{"formula": "NbMoSi4", "sg": "C2/m", "case": "at 4.5 GPa", "xc": "PBEsol", "volume [Å³/atom]": 13.6}